Computed values

Calculations on Ca₃O₇Ti₂ (#36) with r2SCAN+rVV10 yield a B0 of 164 GPa.
With DFT (r2SCAN), we obtain for HfCoP (Pnma) a B0 of 220 GPa.
With r2SCAN+rVV10, we obtain for Bi₃Nd₄Te (#139) a B0 of 59 GPa.
Calculations on Ge₂Ni₄Y (#136) with DFT (r2SCAN) yield a B0 of 155 GPa.
With DFT (r2SCAN), we obtain for CdCu₂SnTe₄ (#121) a B0 of 49 GPa.
Calculations on CSbTi₃ (#63) with DFT (r2SCAN) yield a B0 of 144 GPa.
Calculations on MgMnO3 (R-3) with DFT (r2SCAN) yield a B0 of 184 GPa.
Calculations on C₃V₂Zr₂ (#12) with DFT (r2SCAN) yield a B0 of 208 GPa.
With r2SCAN+rVV10, we obtain for ordered MgSe₀.₂S₀.₈ (#166) a B0 of 79 GPa.
Calculations on Mn₃N₈Sr₈ (#12) with DFT (r2SCAN) yield a B0 of 64 GPa.
With DFT (PBEsol), we obtain for GeIn₂Se (#122) a B0 of 46 GPa.
With r2SCAN+U, we obtain for LuTi7V16O32 (I-42m) a B0 of 179 GPa.
With r2SCAN+rVV10, we obtain for BiCuTe₂ (#62) a B0 of 42 GPa.
With DFT (r2SCAN), we obtain for AuHoIn (#189) a B0 of 96 GPa.
With DFT (r2SCAN), we obtain for PrNb2Ir2 (I4/mmm) a B0 of 162 GPa.
Calculations on spinel Co₃S₄ with DFT (r2SCAN) yield a B0 of 107 GPa.